Simulation summary

Q: What does r²SCAN+rVV10//rev-vdW-DF2 give for SiCl2OH on the Si-terminated (110) surface of Mo3Si precovered with 11.8 O/nm² (slab cell with a surface area of 1.35 nm²) (remark: the same calculation in rev-vdW-DF2 missed its lab check on clean surfaces; the surface itself rearranges; the layer rearranges into a lower form than its reference)?
A: The formation energy w.r.t. H2O(g) + SiH4(g) + HCl(g) + H2(g) is -3.22 eV and the change in E_ads with respect to the pristine surface (positive = less strongly bound) is 0.57 eV.

Task: estimate the rev-vdW-DF2 result for Ru(cyclo[CH2CHCHCHCHCH])(PhEt) adsorbed on Ru(10-11) (PhEt: ethylbenzene) (remark: this method missed its lab check; an adsorbate's ring lies on the surface, and has nearly left its metal).
Answer: E_f [reference phases: Ru(s), CH4(g), H2(g)] 9.90 eV

Q: What does r²SCAN+rVV10//rev-vdW-DF2 give for SiH3SiH2 on CH3O-covered, Si-terminated NbSi2(10-12) (CH3O coverage 7.8 nm⁻²) (slab cell with a surface area of 1.53 nm²) (remark: the same calculation in rev-vdW-DF2 missed its lab check on clean surfaces; the surface itself rearranges; an adsorbed state may be short-lived)?
A: The formation energy referenced to gas-phase SiH4 and H2 is 0.71 eV.

Q: What does r²SCAN give for Ga_Hf near the a-HfO2/a-InGaZn4O7 interface (2.1 Å into the amorphous HfO2 from interface 2, at a site bonded to 8 O, Fermi level at the VBM of amorphous InGaZn4O7, against α-Ga and hcp Hf) (remark: one site in one model; not checked against measurements)?
A: The defect formation energy in charge state +2 is 5.75 eV, the defect formation energy in charge state +1 is 6.00 eV, the defect formation energy in charge state 0 is 7.26 eV and the defect formation energy in charge state -1 is 7.84 eV.

Task: estimate the r²SCAN result for an interstitial H defect in the near-interface region of model 2 of the SiO2/Si(001) stack (7.0 Å into the Si from interface 2, bonded to 2 Si at charge +1 and to 1 Si at charge -1, E_F at the Si VBM, vs. H2 molecules) (remark: one site in one model; not checked against measurements).
Answer: defect formation energy in charge state +1 1.03 eV and defect formation energy in charge state 0 1.58 eV

Task: estimate the HISS result for H interstitial near the HfO2–Ge(001) interface (0.5 Å into the Ge from interface 2, the lower (001) face of Ge against HfO2, bonded to 1 O at charge +1, bonded to 1 O at charge -1, Fermi level at the VBM of Ge, against H2 molecules) (remark: one site in one model; its depth differs with its charge; not checked against measurements).
Answer: defect formation energy in charge state +1 -1.70 eV

Task: estimate the r²SCAN result for interstitial oxygen near the interface between amorphous HfO2 and the underlying amorphous In3GaZn2O8 (4.3 Å into the amorphous In3GaZn2O8 from interface 2, bonded to 1 In + 2 O at charge +2, bonded to 3 In + 1 Zn at charge -2, Fermi level at the VBM of amorphous In3GaZn2O8, against O2 molecules) (remark: one site in one model; its depth differs with its charge; not checked against measurements).
Answer: defect formation energy in charge state +1 1.44 eV

Q: What does HSE06 give for H interstitial near the a-Al2O3/β-Ga2O3(-201) interface (5.0 Å into the β-Ga2O3 from interface 2, bonded to 1 O at charge +1, bonded to 2 Ga at charge -1, Fermi level at the VBM of β-Ga2O3, against H2 molecules) (remark: one site in one model; not checked against measurements)?
A: The defect formation energy in charge state +1 is -3.07 eV and the defect formation energy in charge state -1 is 5.46 eV.

Q: What does HSE06 give for V_O near an interface of HfO2/SiO2/Si(001) (0.1 Å into the amorphous HfO2 from interface 3, the second interface of SiO2 with HfO2, at a site bonded to 2 Hf + 1 Si, Fermi level at the VBM of Si, against O2 molecules) (remark: one site in one model; a lower structure may be missing; not checked against measurements)?
A: The defect formation energy in charge state +2 is 5.32 eV.

Task: estimate the HISS result for the F dopant at the O site of amorphous Ga-Zn-O with cation ratio Ga:Zn = 1:2 (O site with Ga–O = 1.77 Å and Zn–O = 1.90, 1.96 Å before defect formation, E_F = E_CBM, chemical potentials from ½F2 and ½O2) (remark: a learned potential made the glass; not checked against measurements; one site in one model; the ion has left its site, so it's more like an interstitial near a neutral vacancy).
Answer: formation energy in charge state -1 0.14 eV

Q: What does RPBE//rev-vdW-DF2 give for CCNH adsorbed on Pt(111) (remark: the same calculation in rev-vdW-DF2 missed its lab check)?
A: The E_form (ref. CH4(g), NH3(g), H2(g)) is 4.22 eV.

Q: What does HISS give for Ga_Al near the a-Al2O3/a-InGaZn4O7 interface (1.0 Å into the amorphous Al2O3 from interface 2, at a site bonded to 5 O, Fermi level at the VBM of amorphous InGaZn4O7, against α-Ga and fcc Al) (remark: one site in one model; a hybrid's energy for a metal is a doubtful reference; not checked against measurements)?
A: The defect formation energy in charge state 0 is 3.11 eV.

Task: estimate the RPBE//rev-vdW-DF2 result for SiH3 adsorbed on Ru/Si-terminated CsCl-type RuSi(110) precovered with 2.1 tmm per nm² (0.97 nm² cell, tmm: trimethylenemethane) (remark: the same calculation in rev-vdW-DF2 missed its lab check on clean surfaces).
Answer: formation energy referenced to gas-phase SiH4 and H2 -0.87 eV and change in E_ads with respect to the pristine surface (positive = less strongly bound) -0.05 eV

Q: What does HISS give for the Ga_Al centre near the interface of Al2O3-capped GaN(0001) (3.1 Å into the amorphous Al2O3 from interface 2, the N face, (000-1), of GaN against Al2O3, at a site bonded to 4 O, Fermi level at the VBM of GaN, against α-Ga and fcc Al) (remark: one site in one model; a hybrid's energy for a metal is a doubtful reference; not checked against measurements)?
A: The defect formation energy in charge state 0 is 3.30 eV.

Q: What does optB88-vdW//rev-vdW-DF2 give for Al(N(CH3)2)(dmap) adsorbed on Al/Cu-terminated η2-CuAl(001) (axes b < c < a) (dmap: 1-dimethylamino-2-propoxide) (remark: the same calculation in rev-vdW-DF2 missed its lab check)?
A: The ΔE_form, energy zero set by solid Al and CH4, H2O, NH3 and H2 gases is 1.92 eV.

Q: What does rev-vdW-DF2 give for HfCp2(NH) adsorbed on Hf/N-terminated HfN(100) (remark: this method missed its lab check; an adsorbate's ring lies on the surface, and has nearly left its metal)?
A: The formation energy relative to Hf(s), CH4(g), NH3(g) and H2(g) is 7.26 eV.